Calculated properties

[r2SCAN] MoV2W5 in Pbam, #55: interband part of Im ε(ω) at a photon energy of 3 eV = 20, interband part of Im ε(ω) at a photon energy of 5 eV = 23
[r2SCAN] CoFeY in Imma, #74: interband part of Im ε(ω) at a photon energy of 3 eV = 14, interband part of Im ε(ω) at a photon energy of 5 eV = 6.6
[r2SCAN] NiRhVZn in P4mm, #99: interband part of Im ε(ω) at a photon energy of 3 eV = 24, interband part of Im ε(ω) at a photon energy of 5 eV = 8.8
[r2SCAN] Cd2Gd in P6/mmm, #191: interband part of Im ε(ω) at a photon energy of 0.5 eV = 31, interband part of Im ε(ω) at a photon energy of 0.75 eV = 29, interband part of Im ε(ω) at a photon energy of 1 eV = 30, interband part of Im ε(ω) at a photon energy of 1.25 eV = 23, interband part of Im ε(ω) at a photon energy of 1.5 eV = 26, interband part of Im ε(ω) at a photon energy of 2 eV = 15